compound, symmetry, theory, density [g/cm³], cohesive energy [eV/atom]
Eu3 O8 P2, "R-3m, rhombohedral", r2SCAN+rVV10, 6.58, 6.01